Calculated properties

t-ZrO2 (101) slab in vacuum (P42/nmc, 3 cation layers), Miller indices based on a 3.6 × 3.6 × 5.2 Å unit cell, relaxed in-plane lattice constants, areas taken before relaxation, unpassivated by one-shot HSE06 on r²SCAN+rVV10 orbitals and geometries (remark: not checked against measurements; the film left that phase as it relaxed, and what it became depends on the search) → surface excess energy per unit area relative to the parent crystal, averaged over both sides 0.897 J m-2, energy with respect to the bulk monoclinic (P21/c) phase 521.1 meV per cation